DFT results

Ta4BTe8 in #55; r2SCAN+rVV10; reflectance (450 nm): 41 %; reflectance (550 nm): 39 %; reflectance (633 nm): 37 %; reflectance (650 nm): 37 %
Ni2As3 in #167; DFT (r2SCAN); reflectance (450 nm): 59 %; reflectance (550 nm): 60 %; reflectance (633 nm): 60 %; reflectance (650 nm): 61 %
La2Ru2Ir3B4 in Fmmm; DFT (r2SCAN); reflectance (450 nm): 48 %; reflectance (550 nm): 48 %; reflectance (633 nm): 47 %; reflectance (650 nm): 46 %
Ca2Pd4GaGe3 in #115; DFT (r2SCAN); reflectance (450 nm): 55 %; reflectance (550 nm): 71 %; reflectance (633 nm): 73 %; reflectance (650 nm): 73 %